Calculated properties

Within r²SCAN, CsAg$_2$IBrCl (#38) (superlattice with 1/1 periodicity) is found to have a mean distance from I to its 2 nearest neighbours of 2.763 Å.